Computed values

DFT-HSE06 run on O vacancy with added H and F near the interface of monoclinic HfO2(001) on amorphous SiO2, 0.2 Å from interface 1, on the monoclinic HfO₂ side (remark: one site in one model; a metastable level; this method missed its lab check) finished: E_t − E_V (+1/0, m-HfO₂) = 1.62 eV